| compound | case | method | remark | Bader charge of thallium (Tl) at the saddle point of the diffusion hop [e] | transition-state total magnetic moment for migration [μB] | NN distance of Tl (migration transition state, TS) [Å] | E_strain(TS) of the amorphous host, migration [eV] |
|---|---|---|---|---|---|---|---|
| one extra Tl atom in porous carbon-doped silicon oxide (SiCOH) with two methyl groups for each three Si | q = +1, cell-to-cell mean | r²SCAN | the glass is a bond-switching model; a saddle is unconfirmed | 0.86 | 0.0 | 2.71 | 0.42 |